First-principles data

## TaNbCo (Fmmm, No. 69), (110) slab, 4.3 Å film
HSE06 results
density of states within about 0.2 eV of the Fermi level: 0.787 states/eV per atom

## USiS (P4/nmm, No. 129), (100) slab, 7.4 Å film
LDA results
density of states within about 0.2 eV of the Fermi level: 1.944 states/eV per atom
spin polarisation near the Fermi level: 78.33 %
largest spin moment on one atom: 1.720 μB

## ZrNiGe (P6$_3$mc, No. 186), (10$\bar{1}$0) slab, 14.1 Å film
r2SCAN results
density of states within about 0.2 eV of the Fermi level: 0.461 states/eV per atom

## Ca$_6$Pd$_5$Ag (Cmmm, No. 65), (010) slab, 14.9 Å film
r²SCAN+SOC results
remark: doubtful
density of states within about 0.2 eV of the Fermi level: 0.318 states/eV per atom

## Ti$_2$NbRu$_6$Al$_3$ (P$\bar{3}$m1, No. 164), (10$\bar{1}$0) slab, 7.4 Å film
r2SCAN results
density of states within about 0.2 eV of the Fermi level: 0.676 states/eV per atom

## Ca5PdAu4 (P4/mmm), (110) surface, 5.0 Å film
r2SCAN results
density of states within about 0.2 eV of the Fermi level: 0.611 states/eV per atom

## RuIr$_2$Si$_2$ (P$\bar{3}$m1, No. 164), (0001) slab, 10.2 Å film
HSE06 results
density of states within about 0.2 eV of the Fermi level: 0.313 states/eV per atom

## Ta4AuC2As (P-6m2)
PBEsol results
density of states within about 0.2 eV of the Fermi level: 0.356 states/eV per atom
shear modulus (Hill average): 115.7 GPa
Young's modulus (Hill average): 298.1 GPa
elastic constant C11: 367.2 GPa
elastic constant C12: 124.0 GPa
elastic constant C13: 191.5 GPa